Calculated properties

F on O's site in amorphous InGaZnO4 of low density (5.53 g/cm³), charge -1, as a fluoride ion, with two electrons trapped near it, with F bonded to Ga at 1.96 Å, Zn at 1.98 Å; r²SCAN (remark: a learned potential made the glass; in a larger cell the conduction band may take its electrons; the ion has left its site, so it's more like an interstitial near a neutral vacancy); ω_max of the defect (harmonic, host fixed): 420 cm⁻¹; Bader effective charge of that F: -0.80 e
oxygen interstitial defect in amorphous In-Ga-Zn oxide of metal composition In:Ga:Zn = 10:1:1, charge -2, as an oxide ion, with O bonded to Zn at 2.03 Å, In at 2.18 Å, In at 2.35 Å, In at 2.35 Å; r²SCAN (remark: a learned potential made the glass); ω_max of the defect (harmonic, host fixed): 442 cm⁻¹; Bader effective charge of that O: -1.30 e
H2O impurity (one molecule, intact or as two OH) in amorphous 4:2:3 In-Ga-Zn oxide, charge 0, as two hydroxyls, with O bonded to Zn at 1.93 Å, Ga at 1.96 Å, and O bonded to Ga at 1.92 Å, Zn at 1.97 Å, In at 2.44 Å; r²SCAN (remark: a learned potential made the glass); ω_max of the defect (harmonic, host fixed): 3524 cm⁻¹; mean q_Bader of that O: -1.30 e
one added water molecule (whole or as two hydroxyls) in amorphous Ga2O3, charge 0, as two hydroxyls, with O bonded to Ga at 1.89 Å, Ga at 1.92 Å, and O bonded to Ga at 1.93 Å, Ga at 2.14 Å; r²SCAN (remark: a learned potential made the glass); ω_max of the defect (harmonic, host fixed): 3600 cm⁻¹; mean q_Bader of that O: -1.33 e
fluorine interstitial defect in amorphous In-Ga-Zn oxide of metal composition In:Ga:Zn = 2:2:1, charge state -1, fluoride ion, bond lengths F–Zn 1.96 Å and F–In 2.10 Å; r²SCAN (remark: a learned potential made the glass); ω_max of the defect (harmonic, host fixed): 472 cm⁻¹; Bader effective charge of that F: -0.80 e
substitutional Cl on the O site in amorphous In-Ga-O (In:Ga = 2:1), charge +1, as a chloride ion, with Cl bonded to In at 2.50 Å, In at 2.55 Å, In at 2.58 Å; r²SCAN (remark: a learned potential made the glass); ω_max of the defect (harmonic, host fixed): 314 cm⁻¹; Bader effective charge of that Cl: -0.65 e
substitutional F on the O site in amorphous Ga-Zn-O (Ga:Zn = 1:1), charge -1, as a fluoride ion, with two electrons trapped near it, with F bonded to Ga at 1.86 Å, Ga at 1.93 Å; r²SCAN (remark: a learned potential made the glass); ω_max of the defect (harmonic, host fixed): 502 cm⁻¹; Bader effective charge of that F: -0.79 e
oxygen interstitial defect in amorphous In-Ga-Zn oxide of metal composition In:Ga:Zn = 2:1:1, charge -2, as an oxide ion, with O bonded to Ga at 1.90 Å, Zn at 1.94 Å, Zn at 2.05 Å, Ga at 2.07 Å; r²SCAN (remark: a learned potential made the glass); ω_max of the defect (harmonic, host fixed): 537 cm⁻¹; Bader effective charge of that O: -1.29 e
interstitial F in amorphous In-Ga-Zn oxide (In:Ga:Zn = 1:1:2), charge -1, as a fluoride ion, with F bonded to Zn at 2.03 Å, Zn at 2.14 Å, In at 2.20 Å; r²SCAN (remark: a learned potential made the glass); ω_max of the defect (harmonic, host fixed): 368 cm⁻¹; Bader effective charge of that F: -0.80 e
N on O's site in amorphous Ga-Zn oxide (Ga:Zn = 1:2), charge -1, as a nitride ion, with N bonded to Zn at 1.94 Å, Zn at 1.97 Å, Zn at 1.98 Å, Zn at 2.04 Å, Zn at 2.09 Å; r²SCAN (remark: a learned potential made the glass); ω_max of the defect (harmonic, host fixed): 597 cm⁻¹; Bader effective charge of that N: -1.56 e
one added water molecule (whole or as two hydroxyls) in amorphous In-Zn oxide (In:Zn = 2:1), charge 0, as two hydroxyls, with O bonded to Zn at 1.94 Å, In at 2.18 Å, Zn at 2.23 Å, and O bonded to Zn at 2.20 Å, In at 2.20 Å, In at 2.21 Å; r²SCAN (remark: a learned potential made the glass); ω_max of the defect (harmonic, host fixed): 3679 cm⁻¹; mean q_Bader of that O: -1.27 e
Cl on O's site in amorphous In-Ga-Zn oxide (In:Ga:Zn = 3:1:1), charge +1, as a chloride ion, with Cl bonded to In at 2.49 Å, In at 2.58 Å, In at 2.91 Å; r²SCAN (remark: a learned potential made the glass); ω_max of the defect (harmonic, host fixed): 276 cm⁻¹; Bader effective charge of that Cl: -0.65 e
one added water molecule (whole or as two hydroxyls) in amorphous In-Zn oxide (In:Zn = 1:1), charge 0, as two hydroxyls, with O bonded to In at 2.12 Å, Zn at 2.16 Å, Zn at 2.29 Å, and O bonded to Zn at 2.04 Å, In at 2.29 Å, In at 2.33 Å; r²SCAN (remark: a learned potential made the glass); ω_max of the defect (harmonic, host fixed): 3682 cm⁻¹; mean q_Bader of that O: -1.27 e
fluorine interstitial (F_i) in amorphous In2O3, q = -1, In–F–In bridging fluoride, bond lengths 2.15 and 2.17 Å; r²SCAN (remark: a learned potential made the glass); ω_max of the defect (harmonic, host fixed): 426 cm⁻¹; Bader effective charge of that F: -0.80 e
interstitial F in amorphous In-Zn oxide (In:Zn = 1:3), charge -1, as a fluoride ion, with F bonded to Zn at 2.06 Å, Zn at 2.10 Å; r²SCAN (remark: a learned potential made the glass); ω_max of the defect (harmonic, host fixed): 295 cm⁻¹; Bader effective charge of that F: -0.81 e
substitutional Cl on the O site in amorphous Ga-Zn-O (Ga:Zn = 2:1), charge +1, as a chloride ion, with Cl bonded to Ga at 2.25 Å, Ga at 2.46 Å; r²SCAN (remark: a learned potential made the glass); ω_max of the defect (harmonic, host fixed): 291 cm⁻¹; Bader effective charge of that Cl: -0.62 e